DFT results

HISS gives interstitial H in amorphous In-Hf-Zn oxide (In:Hf:Zn = 3:1:2) (Fermi level at the conduction band minimum, against ½H2) (remark: a learned potential made the glass; the activation energy is too high, to judge by measurements on In-Ga-Zn oxides) a std. dev. over samples of the combined lowest formation energy and long-range migration barrier, charge +1 of 0.06 eV.

r²SCAN on r²SCAN+rVV10 geometries gives hexagonal 2H-MoTe<sub>2</sub> (P63/mmc) with Te sites 2.08% occupied by S (5.4×10²⁰ dopants/cm³) (neutral dopants periodically arranged in the layered bulk, cell fixed to the undoped r2SCAN+rVV10 one, spin-orbit interaction omitted) (remark: the same calculation in HSE06 missed its lab check) a computed change in E<sub>g</sub> with doping (host-like valence edge to host-like conduction edge) of -0.009 eV.

PBE0-D3(BJ)//ωB97X-D3(BJ) predicts that the gas-phase dissociative ionization e⁻ + Zr(vinyl)(NMe2)3 → Zr(vinyl)(NMe2)2 + NMe2⁺ (rearranged) + 2 e⁻ (remark: not checked against measurements) has an E<sub>th</sub> (thermochemical, 0 K) of 9.52 eV.

r2SCAN meta-GGA predicts that Sc on the Hf site adjacent to a vacancy on the O sublattice (Sc<sub>Hf</sub>–V<sub>O</sub>) in ZrHfO<sub>4</sub> (space group Pc, #7) (on the O sublattice with 2 Hf and 1 Zr neighbours, average bond length 2.11 Å, total magnetization 1 μB for q = 0 and 0 μB for q = -1, in a metastable structure at q = -1) (remark: the host also self-traps holes; such barriers missed their lab check, and real ones can be far lower) has a hole capture barrier E<sub>b</sub> (classical, CCD, initial charge state q = -1) of 2.38 eV.

TASK on r²SCAN geometries predicts that cubic SrTiO<sub>3</sub>:La (Pm-3m) with La_Sr on 3.7% of Sr sites, 6.2×10²⁰ cm⁻³ (neutral dopants on a regular lattice, r2SCAN cell of the dopant-free crystal, SOC off) (remark: not checked against measurements; forms that distort the whole host were lower) has an E<sub>F</sub> relative to the CB edge of 0.102 eV.

HSE06 hybrid DFT gives a vacancy on the Ge sublattice (V<sub>Ge</sub>) in rutile GeO<sub>2</sub> (space group P4<sub>2</sub>/mnm, #136) (M<sub>tot</sub> = 2 μ_B at q = -2, M<sub>tot</sub> = 1 μ_B at q = -3) (remark: the carrier changes its orbital on the way; such barriers missed their lab check, and real ones can be far lower) a Marcus activation energy for electron capture by the defect in charge state -2 of 0.11 eV.

RPBE on r²SCAN geometries gives Ca on the Ta site (Ca<sub>Ta</sub>) in TaSi<sub>2</sub> (space group P6<sub>2</sub>22, #180) (remark: not checked against measurements) a heat of solution of calcium (references: bulk Ca and bulk Ta) of 2.78 eV.

HSE06 hybrid DFT gives cation-codoped polar orthorhombic Hf<sub>0.5</sub>Zr<sub>0.5</sub>O<sub>2</sub> containing Ga (6.25% of cation sites) and P (6.25% of cation sites) (zero external stress, one Hf<sub>14</sub>Zr<sub>14</sub>Ga<sub>2</sub>P<sub>2</sub>O<sub>64</sub> SQS supercell, one domain, index 1 for the long axis and 3 for the polar axis, pointing along P relative to fluorite) (remark: not checked against measurements) a piezoelectric coefficient d<sub>31</sub> of -8.5 pm/V, a piezoelectric coefficient d<sub>32</sub> of -2.4 pm/V, a piezoelectric coefficient d<sub>15</sub> of -6.7 pm/V and a piezoelectric coefficient d<sub>24</sub> of 6.1 pm/V.

r²SCAN ΔSCF on r²SCAN+rVV10 geometries predicts that a C atom (in C16H41HfN4; bonded to 2 H, N and C; one of 8 alike) of reacted Hf(NEt2)4 (turned into C16H41HfN4 (with H from the slab, on O)) on (101)-oriented α-cristobalite SiO<sub>2</sub> with a single-silanol surface concentration of 4.9 × 10¹⁴ cm⁻² (surface coverage 0.61 nm⁻²) (remark: not checked against measurements; other products may be lower) has a core-level C 1s binding-energy shift (relative to C bonded to 2 H, N and C in gaseous Hf(NEt2)4, a mean over 8 such atoms) of -0.28 eV, an initial-state part of the C 1s shift (relative to C bonded to 2 H, N and C in gaseous Hf(NEt2)4, a mean over 8 such atoms) of 0.27 eV and a final-state (screening) part of the C 1s shift (relative to C bonded to 2 H, N and C in gaseous Hf(NEt2)4, a mean over 8 such atoms) of -0.55 eV.

harmonic transition-state theory on optB88-vdW//rev-vdW-DF2 gives Ir(cyclo[CCH<sub>2</sub>CH<sub>2</sub>CHCHCH<sub>2</sub>CH<sub>2</sub>CH])(MeCp)(a) → Ir(MeCp)(a) + cyclo[CCH<sub>2</sub>CH<sub>2</sub>CHCHCH<sub>2</sub>CH<sub>2</sub>CH](a) on the Ir(211) facet (remark: the same calculation in rev-vdW-DF2 missed its lab check on barriers; an adsorbate's ring lies on the surface, and has nearly left its metal) a base-10 logarithm of the forward reaction rate constant in s⁻¹ at 200 °C of 12.3, a base-10 logarithm of the forward reaction rate constant in s⁻¹ at 300 °C of 12.3 and a base-10 logarithm of the forward reaction rate constant in s⁻¹ at 400 °C of 12.4.

rev-vdW-DF2 predicts that SnSSe (Se/Sn/S, bottom to top) atop monolayer HfSe<sub>2</sub>, AbC CaB stacking (stacking sequence read from the bottom up, capital letters denote anions, lattice-matched by strain) (remark: not checked against measurements) has an electrostatic potential difference (vacuum above minus vacuum below) of -248.3 mV.

LDA on r²SCAN+rVV10 geometries gives the Mo/o-HfO<sub>2</sub>/Mo stack in short circuit ((001)-oriented Pca2_1 film, (110)-oriented metal) (8 cation planes thick, bcc Mo strained to fit the film, abrupt single-domain model, polarization counted from cubic fluorite, with 1 O added for each outermost cation at its top interface, at the top electrode) (remark: the same calculation in r2SCAN+rVV10 missed its lab check; includes any change in the interface's bonding) a Δφ<sub>Bn</sub> on switching P from pointing toward the electrode to pointing away from it of 0.34 eV.

r2SCAN meta-GGA gives an O atom (bonded to 1 In and 2 Zn; 3.80 Å from the defect) at interstitial H (charge +1; as a hydroxyl; nearest metals Zn at 2.3 Å, Zn at 2.5 Å, Zn at 2.5 Å, In at 2.6 Å and Zn at 2.7 Å) in amorphous indium-zinc oxide (1:2 In:Zn) (remark: not checked against measurements; a learned potential made the glass; without the cell's charged background, about 0.2 eV higher per unit of positive charge; with the core hole its sign may differ) an initial-state O 1s core-level binding energy shift relative to the O average in the defect-free film of -0.65 eV and an initial-state O 1s core-level shift (CLS) from the same atom's binding energy in the pristine structure of -0.01 eV.

HISS + transition-state theory with a kT/h prefactor predicts that an unsaturated Ge bond with Ge_2Si back-bonds near the SiO<sub>2</sub>/Si<sub>0.25</sub>Ge<sub>0.75</sub>(001) interface, Si<sub>0.25</sub>Ge<sub>0.75</sub> being strain-free (0.5 Å into the Si0.25Ge0.75 from interface 2, total charge -1, reaction: Ge-H + H in a bond of the channel → bare Ge + H2) (remark: one path at one site in one model; the bonds that change differ from those named; the same calculation in HSE06 missed its lab check) has a log10 of the zero-point-energy-corrected forward reaction frequency in Hz (s⁻¹) at 125 °C of -3.2 and a log10 of the zero-point-energy-corrected forward reaction frequency in Hz (s⁻¹) at 400 °C of 3.6.

r²SCAN on r²SCAN+rVV10 geometries gives an O atom (bonded to H and O, and to Hf of the surface) of intact adsorbed H2O2 on aminated monoclinic HfO<sub>2</sub>(001) (bridging NH<sub>2</sub>: 3.8 nm⁻², bridging OH: 3.8 nm⁻²) (surface coverage 0.95 nm⁻²) (remark: the surface is metastable, as it has a lower form) a ground-state QTAIM charge of O of -0.70 e.

r²SCAN+rVV10 gives the Ru/o-HfO<sub>2</sub>/Ru stack in short circuit ((111)-oriented Pca2_1 film, (0001)-oriented metal) (6 cation planes thick, hcp Ru strained to fit the film, abrupt single-domain model, polarization counted from cubic fluorite, with 1/2 O added and 1/2 H added for each outermost cation at its top interface, at the bottom electrode) (remark: this method missed its lab check; includes any change in the interface's bonding) a Δφ<sub>Bn</sub> on switching P from pointing toward the electrode to pointing away from it of -0.19 eV and an effective screening length of -0.026 Å.

r2SCAN meta-GGA predicts that an In atom (bonded to 6 O; 2.77 Å from the defect) at interstitial H (charge -1; as a hydroxyl; nearest metals In at 2.6 Å, Ga at 2.7 Å, In at 2.8 Å, Ga at 2.8 Å and In at 2.8 Å) in amorphous In-Ga-Zn oxide (In:Ga:Zn = 2:2:1) (remark: such values missed their lab check, which had only other elements; a learned potential made the glass; metals trap two of the electrons, and in HSE06 such forms are almost never as stable as charge +1; includes a lasting rearrangement of the glass) has a quadrupole coupling constant C_Q of ¹¹⁵In of -115 MHz and an EFG asymmetry parameter η of 0.74.

HISS gives Pt on the Ti site (Pt<sub>Ti</sub>) in antiferrodistortive TiSrO<sub>3</sub> (M<sub>tot</sub> = 0 μ_B at q = 0, M<sub>tot</sub> = 1 μ_B at q = -1) (remark: depends on the cell's size; may include a distortion of the host itself; such values missed their lab check) a vertical excitation energy from the defect level to the CBM, initial charge state -1 of 1.89 eV and a vertical emission energy for radiative hole capture at charge state -1 of 2.17 eV.

HSE06 ΔSCF on r²SCAN+rVV10 geometries predicts that a C atom (in C2H5; bonded to 2 H and C, and to Ge of the surface) of reacted GaEt3 (split into C4H10Ga (on Ge) and C2H5 (on Ge)) on clean Ge(100)-p(2×2) with buckled dimers (surface coverage 0.78 nm⁻²) (remark: not checked against measurements; other products may be lower) has a ΔE<sub>B</sub>(C 1s) vs. C bonded to 2 H, C and Ga in the free GaEt3 molecule of -0.79 eV.

r²SCAN on HSE06 geometries predicts that F on C's site next to vanadium (V, which isn't a vacancy) on Si's site in 4H-SiC (space group P63mc) (4H polytype, charge 0, spin 1, on the hexagonal site of Si and the quasi-cubic site of C, about Cs symmetry) has a spin population summed over all C atoms of -0.01 electrons, a spin population summed over all F atoms of 0.05 electrons, a spin population summed over all Si atoms of 0.16 electrons and a spin population summed over all V atoms of 1.81 electrons.

r2SCAN meta-GGA gives cleavage through a sheet of Ta on Ru sites in the (0001) plane of Ru (space group P63/mmc) (15.79 Ta per nm² or 1 per primitive cell of the plane, neutral cell, cut between atomic planes 2.13 Å apart) (remark: not checked against measurements; may be of another magnetic state) a change in work of separation per Ta solute atom vs. the undoped crystal, without surface relaxation of 0.00 eV, a theoretical cohesive strength for rigid-block separation of 38.8 GPa and a relative change in cohesive strength (peak traction) vs. the pure crystal of 0.5 %.

r2SCAN meta-GGA gives bulk AlAs (F-43m) in which C substitutes for 6.25% of the Al (N_C = 1.4×10²¹ cm⁻³) (neutral dopants on a regular lattice, r2SCAN cell of the dopant-free crystal, SOC off) (remark: not checked against measurements; one dopant per cell can't show mixed charge states) a no. of free carriers per dopant (host conduction or valence band) of 0.00.

RPBE on rescaled r²SCAN geometries predicts that B bound to the Al vacancy in AlTa<sub>2</sub>C (space group P6<sub>3</sub>/mmc, #194) (B coordinated by 4 Al and 6 Ta, vacancy formation energy included, B from B<sub>2</sub>H<sub>6</sub> releasing H<sub>2</sub>, removed Al referenced to elemental Al) (remark: not checked against measurements) has a solution energy without ZPE correction of 2.63 eV and a solution energy including r2SCAN zero-point energy of 2.25 eV.

HSE06 hybrid DFT gives interstitial oxygen near the interface of SiO<sub>2</sub> with Si<sub>0.5</sub>Ge<sub>0.5</sub>(001) pseudomorphically strained to Si (distance to interface 1 = 2.4 Å, in a-SiO<sub>2</sub>, CN(Si) = 2 at q = 0, CN(Si) = 2 at q = -2) (remark: one site in one model; its depth differs with its charge) a net spin polarization N↑ − N↓ in charge state -2 of 0.00 μ_B, a minimum bond length at the O atom (O–Si bond), charge state -2 of 1.595 Å and an IAO atomic charge of O for the defect in charge state -2 of -0.97 e.